Simulation summary

## lone Co adatom at a square-microfaceted A step on Ru(0001)
r2SCAN+rVV10 results
remark: this method missed its lab check on barriers; the slab's magnetism may be an artefact
E_a for hopping on the upper terrace: 0.185 eV
barrier to adatom hopping along the ascending step edge, on the lower terrace side: 0.695 eV
step-descent barrier by hopping, from the upper step edge: 0.471 eV
Ehrlich–Schwöbel barrier via hopping (saddle-point energy at the step minus that on the terrace): 0.481 eV

## lone Ta adatom at a square-microfaceted A step on Pd(111)
r2SCAN+rVV10 results
remark: this method missed its lab check on barriers; the adatom is metastable, as it's lower once it enters or rearranges the surface; the program warned about an electronic state; the slab's magnetism may be an artefact
E_a for hopping on the upper terrace: 0.147 eV
step-descent barrier by hopping, from the upper step edge: 1.832 eV
descent saddle-point energy for the exchange mechanism, relative to the upper-edge adsorption site: 0.352 eV

## lone Ni adatom at a step of Au(100) whose edge runs along a close-packed row
DFT-PBEsol results
remark: the same calculation in r2SCAN+rVV10 missed its lab check on barriers
E_a for hopping on the upper terrace: 1.126 eV
barrier to adatom hopping along the ascending step edge, on the lower terrace side: 0.712 eV
step-descent barrier by hopping, from the upper step edge: 1.347 eV
Ehrlich–Schwöbel barrier via hopping (saddle-point energy at the step minus that on the terrace): 0.193 eV
descent saddle-point energy for the exchange mechanism, relative to the upper-edge adsorption site: 0.339 eV
excess energy of the exchange-descent transition state over the terrace-diffusion transition state: -0.815 eV

## lone Co adatom at a step of Pt(100) whose edge runs along a close-packed row
DFT-PBEsol results
remark: the same calculation in r2SCAN+rVV10 missed its lab check on barriers
E_a for hopping on the upper terrace: 1.149 eV
barrier to adatom hopping along the ascending step edge, on the lower terrace side: 0.841 eV
step-descent barrier by hopping, from the upper step edge: 1.184 eV
Ehrlich–Schwöbel barrier via hopping (saddle-point energy at the step minus that on the terrace): 0.122 eV
descent saddle-point energy for the exchange mechanism, relative to the upper-edge adsorption site: 0.842 eV
excess energy of the exchange-descent transition state over the terrace-diffusion transition state: -0.220 eV

## single Sn atom adsorbed at the B step edge (triangular microfacet) of Cu(111)
RPBE results
remark: the same calculation in r2SCAN+rVV10 missed its lab check on barriers
E_a for hopping on the upper terrace: 0.037 eV
barrier to adatom hopping along the ascending step edge, on the lower terrace side: 0.250 eV
step-descent barrier by hopping, from the upper step edge: 0.492 eV
Ehrlich–Schwöbel barrier via hopping (saddle-point energy at the step minus that on the terrace): 0.439 eV
descent saddle-point energy for the exchange mechanism, relative to the upper-edge adsorption site: 0.077 eV
excess energy of the exchange-descent transition state over the terrace-diffusion transition state: 0.024 eV

## a single Ta adatom at a B step (with a triangular microfacet) of Re(0001)
r2SCAN+rVV10 results
remark: this method missed its lab check on barriers
E_a for hopping on the upper terrace: 0.266 eV
barrier to adatom hopping along the ascending step edge, on the lower terrace side: 0.372 eV
step-descent barrier by hopping, from the upper step edge: 1.659 eV
Ehrlich–Schwöbel barrier via hopping (saddle-point energy at the step minus that on the terrace): 1.416 eV
descent saddle-point energy for the exchange mechanism, relative to the upper-edge adsorption site: 0.942 eV
excess energy of the exchange-descent transition state over the terrace-diffusion transition state: 0.699 eV

## lone Ni adatom at a step of Nb(110) whose edge runs along a close-packed row
r2SCAN+rVV10 results
remark: this method missed its lab check on barriers; the slab's magnetism may be an artefact
E_a for hopping on the upper terrace: 0.406 eV
step-descent barrier by hopping, from the upper step edge: 1.057 eV
Ehrlich–Schwöbel barrier via hopping (saddle-point energy at the step minus that on the terrace): 0.786 eV
descent saddle-point energy for the exchange mechanism, relative to the upper-edge adsorption site: 0.408 eV
excess energy of the exchange-descent transition state over the terrace-diffusion transition state: 0.137 eV

## lone Nb adatom at a square-microfaceted A step on Ni(111)
RPBE results
remark: the same calculation in r2SCAN+rVV10 missed its lab check on barriers; the adatom is metastable, as it's lower once it enters or rearranges the surface
E_a for hopping on the upper terrace: 0.091 eV
barrier to adatom hopping along the ascending step edge, on the lower terrace side: 0.384 eV
step-descent barrier by hopping, from the upper step edge: 1.146 eV
Ehrlich–Schwöbel barrier via hopping (saddle-point energy at the step minus that on the terrace): 1.158 eV
descent saddle-point energy for the exchange mechanism, relative to the upper-edge adsorption site: 0.006 eV
excess energy of the exchange-descent transition state over the terrace-diffusion transition state: 0.017 eV